Task: estimate the HSE06 result for a Ga dangling bond (backed by two As and one O) with Mg in place of the Ga near the interface of Al2O3 on Ga-terminated GaAs(001) (d = 0.7 Å into GaAs, measured from interface 1 (Al₂O₃ on the upper, cation-terminated (001) face of GaAs)) (remark: one site in one model; a metastable level; the defect moves or rebonds away from this site; this method missed its lab check).
Answer: energy of the +2/+1 transition level relative to the valence-band edge of GaAs 0.36 eV

Task: estimate the HSE06 result for Ga on As's site near the interface of pseudomorphic Al0.25Ga0.75As on GaAs(001) (4.9 Å into the Al0.25Ga0.75As from interface 1, at a site bonded to 1 Al + 3 Ga) (remark: one site in one model; one charge is only metastable; not converged with the cell's size; this method missed its lab check).
Answer: energy of the +2/+1 transition level relative to the valence-band edge of GaAs -0.21 eV, trap depth below the GaAs conduction band edge, +2/+1 transition 1.46 eV, energy of the +2/+1 transition level relative to the valence-band edge of Al₀.₂₅Ga₀.₇₅As -0.08 eV and trap depth below the Al₀.₂₅Ga₀.₇₅As conduction band edge, +2/+1 transition 1.65 eV

Q: What does r2SCAN give for an As3≡Ga• dangling bond near the HfO₂/GaAs(110) interface (d = 0.9 Å from interface 2 into GaAs, lower GaAs(110)/HfO₂ interface) (remark: one site in one model; one charge is only metastable; the same calculation in HSE06 failed its lab check on Si and SiC)?
A: The energy of the 0/-1 transition level relative to the valence-band edge of GaAs is 0.90 eV.